Simulation summary

Zr<sub>3</sub>S (Cmcm), (0 2 1)-oriented surface
functional: r2SCAN+rVV10
work function: 3.8 eV

SrIrIn<sub>2</sub> (Cmcm), (0 1 0)-oriented surface
functional: DFT-r2SCAN
work function: 2.4 eV

Pu<sub>2</sub>Al<sub>3</sub>Si<sub>4</sub> (Cmce), (0 1 1)-oriented surface
functional: DFT-r2SCAN
work function: 4.1 eV

La2EuO3 (P-3m1), (10-11) surface
functional: r2SCAN+rVV10
work function: 2.8 eV

Ti<sub>4</sub>InN (C2/m), (3 1 -2)-oriented surface
functional: DFT-r2SCAN
work function: 3.9 eV

Mg2IrCu3 (R-3m), (02-21) surface
functional: DFT-r2SCAN
work function: 4.2 eV

Mg<sub>4</sub>Al (C2/m), (1 0 -1)-oriented surface
functional: r2SCAN+rVV10
work function: 3.7 eV

TaNb<sub>2</sub>B<sub>4</sub> (Immm), (0 0 1)-oriented surface
functional: DFT-PBEsol
work function: 4.1 eV